PET-MAD gives the (110) surface plane of Li2MgNiAs2 (I-42d, tetragonal) an adsorption energy of intact H2 from a machine-learned potential, with geometries optimized by the same potential of -0.07 eV.

PET-MAD predicts that the (02-21) surface plane of Co4Ge3Sb6Se3 (R-3, rhombohedral) has an adsorption energy of intact H2 from a machine-learned potential, with geometries optimized by the same potential of -0.45 eV.

PET-MAD gives the (31-1) surface plane of Mn2Pt2Cu3 (C2/m, monoclinic) an adsorption energy of intact H2 from a machine-learned potential, with geometries optimized by the same potential of -0.82 eV.

PET-MAD gives the (001) surface plane of ScTiN2 (P4/nmm, tetragonal) an adsorption energy of intact H2 from a machine-learned potential, with geometries optimized by the same potential of -0.11 eV.

PET-MAD gives the (100) surface of Rh5IrSe8 (P2/m) an adsorption energy of intact H2 from a machine-learned potential, with geometries optimized by the same potential of -0.08 eV.

PET-MAD predicts that the (10-10) surface plane of Ni18SiSb17 (P-62m, hexagonal) has an adsorption energy of intact H2 from a machine-learned potential, with geometries optimized by the same potential of -0.26 eV.